Q: What does ωB97M-V//ωB97X-D3(BJ) give for the ionizing collision of an electron with a free AsS molecule yielding As + S⁺ + 2e (remark: not checked against measurements)?
A: The 0 K thermochemical threshold energy is 14.36 eV.

Q: What does r²SCAN-D4//ωB97X-D3(BJ) give for the gas-phase dissociative electron attachment e⁻ + AsH2 → AsH + H⁻ (remark: not checked against measurements)?
A: The 0 K thermochemical threshold energy is 2.26 eV.

Q: What does ωB97M-V//ωB97X-D3(BJ) give for the gas-phase dissociative ionization e⁻ + GeCl(NMe2)2 → Ge(NMe2)2⁺ + Cl + 2 e⁻ (remark: not checked against measurements)?
A: The 0 K thermochemical threshold energy is 9.55 eV.

Q: What does PBE0-D3(BJ)//ωB97X-D3(BJ) give for the gas-phase dissociative ionization e⁻ + SiOFBr → SiOF⁺ + Br + 2 e⁻ (remark: not checked against measurements)?
A: The 0 K thermochemical threshold energy is 13.87 eV.